Simulation summary

| crystal | theory | remark | result |
|---|---|---|---|
| single Ru adatom on the Ta(110) surface alloy with 25 at.% Ni in the outermost layer | transition-state theory on PBEsol | not checked against measurements; the added element's arrangement is assumed | k_hop per path along the easiest direction (T = 25 °C) 7.5e-08 s⁻¹; k_hop per path along the easiest direction (T = 100 °C) 0.00065 s⁻¹; k_hop per path along the easiest direction (T = 250 °C) 20 s⁻¹; k_hop per path along the easiest direction (T = 400 °C) 6300 s⁻¹ |
| lone Cu adatom on an Ga-doped Cu(111) surface (1/4 of top-layer sites substituted) | transition-state theory on r2SCAN+rVV10 | not checked against measurements; the added element's arrangement is assumed | k_hop per path along the easiest direction (T = 25 °C) 2.6e+09 s⁻¹; k_hop per path along the easiest direction (T = 100 °C) 9.5e+09 s⁻¹; k_hop per path along the easiest direction (T = 250 °C) 4.3e+10 s⁻¹ |
| single Cu adatom on the Ru(0001) surface alloy with 25 at.% Ti in the outermost layer | transition-state theory on PBEsol with r2SCAN+rVV10's prefactor | not checked against measurements; the added element's arrangement is assumed | k_hop per path along the easiest direction (T = 25 °C) 160000 s⁻¹; k_hop per path along the easiest direction (T = 100 °C) 4.3e+06 s⁻¹; k_hop per path along the easiest direction (T = 250 °C) 1.9e+08 s⁻¹; k_hop per path along the easiest direction (T = 400 °C) 1.5e+09 s⁻¹ |
| single W adatom on the Mo(110) surface alloy with 25 at.% Si in the outermost layer | transition-state theory on r2SCAN+rVV10 | not checked against measurements; the added element's arrangement is assumed | k_hop per path along the easiest direction (T = 25 °C) 7.2e-07 s⁻¹; k_hop per path along the easiest direction (T = 100 °C) 0.0040 s⁻¹; k_hop per path along the easiest direction (T = 250 °C) 75 s⁻¹; k_hop per path along the easiest direction (T = 400 °C) 17000 s⁻¹ |
| single gold adatom on one pseudomorphic layer of Au on W(110) | transition-state theory on r2SCAN+rVV10 | not checked against measurements; the added element's arrangement is assumed | k_hop per path along the easiest direction (T = 25 °C) 8.7e+06 s⁻¹; k_hop per path along the easiest direction (T = 100 °C) 9.1e+07 s⁻¹; k_hop per path along the easiest direction (T = 250 °C) 1.3e+09 s⁻¹; k_hop per path along the easiest direction (T = 400 °C) 5.8e+09 s⁻¹ |
| single Mo adatom on the Co(0001) surface alloy with 25 at.% Au in the outermost layer | transition-state theory on RPBE | not checked against measurements; functionals disagree on its spin; the added element's arrangement is assumed | k_hop per path along the easiest direction (T = 25 °C) 0.00092 s⁻¹; k_hop per path along the easiest direction (T = 100 °C) 1.4 s⁻¹; k_hop per path along the easiest direction (T = 250 °C) 5500 s⁻¹; k_hop per path along the easiest direction (T = 400 °C) 560000 s⁻¹ |
| a single Ru adatom on Rh(110) | transition-state theory on PBEsol | the same calculation in r2SCAN+rVV10 missed its lab check on barriers; functionals disagree on its spin | k_hop per path along the easiest direction (T = 25 °C) 990 s⁻¹; k_hop per path along the easiest direction (T = 100 °C) 68000 s⁻¹; k_hop per path along the easiest direction (T = 250 °C) 8.3e+06 s⁻¹; k_hop per path along the easiest direction (T = 400 °C) 1.2e+08 s⁻¹ |
| lone Ir adatom on an Ru-doped Ir(111) surface (1/4 of top-layer sites substituted) | transition-state theory on r2SCAN+rVV10 | not checked against measurements; the added element's arrangement is assumed | k_hop per path along the easiest direction (T = 25 °C) 780000 s⁻¹; k_hop per path along the easiest direction (T = 100 °C) 1.6e+07 s⁻¹; k_hop per path along the easiest direction (T = 250 °C) 4.7e+08 s⁻¹; k_hop per path along the easiest direction (T = 400 °C) 3.1e+09 s⁻¹ |
| single Si atom adsorbed on monolayer 1T-HfS2 | transition-state theory on HSE06//r2SCAN+rVV10 with r2SCAN+rVV10's prefactor | the same calculation in r2SCAN+rVV10 missed its lab check on barriers; the program warned about an electronic state; may depend on the cell and k-mesh | k_hop per path along the easiest direction (T = 25 °C) 7600 s⁻¹; k_hop per path along the easiest direction (T = 100 °C) 470000 s⁻¹; k_hop per path along the easiest direction (T = 250 °C) 5.2e+07 s⁻¹; k_hop per path along the easiest direction (T = 400 °C) 7e+08 s⁻¹ |